Formula, System, Method, Remark, Result
Al(CH3)Cl2 adsorbed on Al/Sc-terminated Al3Sc(111), -, rev-vdW-DF2, -, ΔZPVE on adsorption 0 eV; net adsorbate charge (Bader partitioning of the electron density) -0.86 e; adsorption-induced work function change at a coverage of one adsorbate per 1.16 nm² 0.15 eV; highest harmonic vibrational frequency of the adsorbate 3016 cm⁻¹
PF3 adsorbed on Ni-terminated δ-Ni2Si(100) (axes b < a < c), -, rev-vdW-DF2, -, ΔZPVE on adsorption 0.05 eV; net adsorbate charge (Bader partitioning of the electron density) -0.02 e; adsorption-induced work function change at a coverage of one adsorbate per 1.05 nm² 0.23 eV; highest harmonic vibrational frequency of the adsorbate 824 cm⁻¹
WOBr adsorbed on the W (110) facet, -, rev-vdW-DF2, -, ΔZPVE on adsorption 0.04 eV; net adsorbate charge (Bader partitioning of the electron density) -0.84 e; adsorption-induced work function change at a coverage of one adsorbate per 1.14 nm² -0.18 eV; highest harmonic vibrational frequency of the adsorbate 665 cm⁻¹
Al(C2H5)Cl2/γ-TiAl(110) (Al-terminated), -, rev-vdW-DF2, -, ΔZPVE on adsorption 0 eV; net adsorbate charge (Bader partitioning of the electron density) -1.05 e; adsorption-induced work function change at a coverage of one adsorbate per 1.37 nm² 0.37 eV; highest harmonic vibrational frequency of the adsorbate 2998 cm⁻¹
RuO3 adsorbed on the Ru (10-11) facet, -, rev-vdW-DF2, -, ΔZPVE on adsorption 0.03 eV; net adsorbate charge (Bader partitioning of the electron density) -1.76 e; adsorption-induced work function change at a coverage of one adsorbate per 0.93 nm² 0.07 eV; highest harmonic vibrational frequency of the adsorbate 546 cm⁻¹
CH3CHCHC(CH3)O adsorbed on the Mo (110) facet, -, rev-vdW-DF2, -, ΔZPVE on adsorption -0.08 eV; net adsorbate charge (Bader partitioning of the electron density) -1.48 e; adsorption-induced work function change at a coverage of one adsorbate per 1.12 nm² -0.70 eV; highest harmonic vibrational frequency of the adsorbate 3023 cm⁻¹
HF(ads) on the mixed Mo–Si termination of tetragonal MoSi2(110), -, rev-vdW-DF2, -, ΔZPVE on adsorption 0.03 eV; net adsorbate charge (Bader partitioning of the electron density) -0.07 e; adsorption-induced work function change at a coverage of one adsorbate per 1.25 nm² -0.02 eV; highest harmonic vibrational frequency of the adsorbate 3448 cm⁻¹
HN(CH3)2 on Si-terminated HfSi(210) (b < c < a setting), -, rev-vdW-DF2, -, ΔZPVE on adsorption 0.07 eV; net adsorbate charge (Bader partitioning of the electron density) -0.01 e; adsorption-induced work function change at a coverage of one adsorbate per 1.07 nm² -0.82 eV; highest harmonic vibrational frequency of the adsorbate 3307 cm⁻¹
Si2H6 adsorbate on the Co/Si-terminated CoSi(100) facet, -, rev-vdW-DF2, "some starts fell apart, so it may be short-lived", ΔZPVE on adsorption 0.01 eV; net adsorbate charge (Bader partitioning of the electron density) -0.01 e; adsorption-induced work function change at a coverage of one adsorbate per 1.17 nm² -0.14 eV; highest harmonic vibrational frequency of the adsorbate 2135 cm⁻¹
RhF6 adsorbed on Si-terminated MnP-type RhSi(011) (axes b < a < c), -, rev-vdW-DF2, -, ΔZPVE on adsorption -0.02 eV; net adsorbate charge (Bader partitioning of the electron density) -2.07 e; adsorption-induced work function change at a coverage of one adsorbate per 1.58 nm² 1.77 eV; highest harmonic vibrational frequency of the adsorbate 622 cm⁻¹
SiH2F2 on a C54 TiSi2(131) surface terminated by both Si and Ti atoms (indexed with a < b < c), -, rev-vdW-DF2, "some starts fell apart, so it may be short-lived", ΔZPVE on adsorption -0.01 eV; net adsorbate charge (Bader partitioning of the electron density) -0.69 e; adsorption-induced work function change at a coverage of one adsorbate per 1.11 nm² 0.68 eV; highest harmonic vibrational frequency of the adsorbate 1498 cm⁻¹
CH3C(CH2)CH3 adsorbate on the N/Ti-terminated TiN(100) facet, -, rev-vdW-DF2, -, ΔZPVE on adsorption 0.02 eV; net adsorbate charge (Bader partitioning of the electron density) -0.06 e; adsorption-induced work function change at a coverage of one adsorbate per 1.07 nm² -0.37 eV; highest harmonic vibrational frequency of the adsorbate 3128 cm⁻¹
CH3 adsorbed on Pt(111), -, rev-vdW-DF2, -, ΔZPVE on adsorption 0.16 eV; net adsorbate charge (Bader partitioning of the electron density) 0.01 e; adsorption-induced work function change at a coverage of one adsorbate per 1.29 nm² -0.24 eV; highest harmonic vibrational frequency of the adsorbate 3045 cm⁻¹
CH3CHO adsorbed on the Co (0001) facet, -, rev-vdW-DF2, -, ΔZPVE on adsorption 0.04 eV; net adsorbate charge (Bader partitioning of the electron density) -0.54 e; adsorption-induced work function change at a coverage of one adsorbate per 0.85 nm² -0.68 eV; highest harmonic vibrational frequency of the adsorbate 3017 cm⁻¹
O2 adsorbed on Ni/Si-terminated NiSi(010) (axes b < a < c), -, rev-vdW-DF2, "some starts fell apart, so it may be short-lived", ΔZPVE on adsorption 0.04 eV; net adsorbate charge (Bader partitioning of the electron density) -1.66 e; adsorption-induced work function change at a coverage of one adsorbate per 1.16 nm² 0.32 eV; highest harmonic vibrational frequency of the adsorbate 566 cm⁻¹
cyclic surface species [CH(CH2CH3)CH2CH2CH2CH2] on the Si termination of CoSi2(111), -, rev-vdW-DF2, -, ΔZPVE on adsorption 0 eV; net adsorbate charge (Bader partitioning of the electron density) -0.06 e; adsorption-induced work function change at a coverage of one adsorbate per 1.12 nm² -0.14 eV; highest harmonic vibrational frequency of the adsorbate 3003 cm⁻¹
CHCCCH adsorbed on Si-terminated IrSi(011) (axes b < a < c), -, rev-vdW-DF2, -, ΔZPVE on adsorption 0.1 eV; net adsorbate charge (Bader partitioning of the electron density) -1.54 e; adsorption-induced work function change at a coverage of one adsorbate per 1.57 nm² -0.23 eV; highest harmonic vibrational frequency of the adsorbate 3077 cm⁻¹
MoI4 adsorbed on Si-terminated Mo3Si(110), -, rev-vdW-DF2, -, ΔZPVE on adsorption 0.02 eV; net adsorbate charge (Bader partitioning of the electron density) -0.73 e; adsorption-induced work function change at a coverage of one adsorbate per 1.35 nm² 0.13 eV; highest harmonic vibrational frequency of the adsorbate 203 cm⁻¹
AlH2(Me-amd) adsorbed on Al/Ni-terminated NiAl(110), "Me-amd: N,N'-dimethylacetamidinate", rev-vdW-DF2, -, ΔZPVE on adsorption 0.01 eV; net adsorbate charge (Bader partitioning of the electron density) 0.45 e; adsorption-induced work function change at a coverage of one adsorbate per 0.94 nm² -1.75 eV; highest harmonic vibrational frequency of the adsorbate 3057 cm⁻¹
CH3N(CH3)CH2C(CH3)O adsorbed on the Cu (111) facet, -, rev-vdW-DF2, -, ΔZPVE on adsorption 0.02 eV; net adsorbate charge (Bader partitioning of the electron density) -0.03 e; adsorption-induced work function change at a coverage of one adsorbate per 0.9 nm² -1.63 eV; highest harmonic vibrational frequency of the adsorbate 3054 cm⁻¹
Al(N(CH3)2)2(acac) adsorbed on Al-terminated θ-CuAl2(001), acac: acetylacetonate, rev-vdW-DF2, -, ΔZPVE on adsorption 0.02 eV; net adsorbate charge (Bader partitioning of the electron density) -1.77 e; adsorption-induced work function change at a coverage of one adsorbate per 1.83 nm² -0.54 eV; highest harmonic vibrational frequency of the adsorbate 3036 cm⁻¹
SiO adsorbed on CsCl-type RuSi(110) with Ru/Si termination, -, rev-vdW-DF2, a pose that displaces a surface atom is lower, ΔZPVE on adsorption 0.04 eV; net adsorbate charge (Bader partitioning of the electron density) 0.20 e; adsorption-induced work function change at a coverage of one adsorbate per 0.97 nm² 1.10 eV; highest harmonic vibrational frequency of the adsorbate 1164 cm⁻¹
AlH2(CH3) on the Al-terminated (100) surface of RuAl, -, rev-vdW-DF2, -, ΔZPVE on adsorption 0.1 eV; net adsorbate charge (Bader partitioning of the electron density) -0.40 e; adsorption-induced work function change at a coverage of one adsorbate per 1.07 nm² 0.29 eV; highest harmonic vibrational frequency of the adsorbate 3004 cm⁻¹
H2 adsorbate on the Al/Ir-terminated IrAl(110) facet, -, rev-vdW-DF2, -, ΔZPVE on adsorption 0.03 eV; net adsorbate charge (Bader partitioning of the electron density) -0.01 e; adsorption-induced work function change at a coverage of one adsorbate per 1.02 nm² -0.01 eV; highest harmonic vibrational frequency of the adsorbate 4267 cm⁻¹